{"compound": "MgDyCsTe3", "space_group": "Cmcm", "method": "r2SCAN+rVV10", "compression modulus [GPa]": 22}
{"compound": "ordered CdTe0.5S0.5", "space_group": "Pna2_1", "method": "r2SCAN+rVV10", "shear modulus μ [GPa]": 15, "Young's modulus of elasticity [GPa]": 40}
{"compound": "Ag2GeS3", "space_group": "Cmc2_1", "system": "B substituting for Ge (BGe)", "method": "r2SCAN, against HSE06's band edges", "donor ionization energy ΔED from the conduction band edge [eV]": 1.38, "EA − EV [eV]": 0.25, "depth ΔE of the deepest defect level from the closer of Ec and Ev [eV]": 0.25}
{"compound": "GaCdCuTe3", "space_group": "Cm", "method": "r2SCAN+rVV10", "volume per atom [Å³/atom]": 29.4}
{"compound": "Sb3Se4", "space_group": "C2/m", "method": "r2SCAN+D4", "interlayer sliding barrier [meV/Å²]": 2.15, "sliding barrier ΔE_slide (larger value if there are two inequivalent gaps) [meV/Å²]": 2.15}
{"compound": "InY3N", "space_group": "Pm-3m", "method": "r2SCAN+rVV10", "volume per atom [Å³/atom]": 22.0}
{"compound": "Al2GeS(110) surface", "space_group": "I-42d", "method": "DFT (r2SCAN)", "r2SCAN E_ads(H2, molecular) [eV]": -0.06}
{"compound": "Zn2PtSr3", "space_group": "Pnma", "method": "DFT (r2SCAN)", "E_f [eV atom⁻¹]": -0.48}